The (1 0 1) facet of TlCl2 (I4_1/a) (terminated by TlCl over Cl, from the bulk band edges) was studied in r²SCAN+rVV10, where its conduction band minimum below the vacuum level equals 4.6 eV.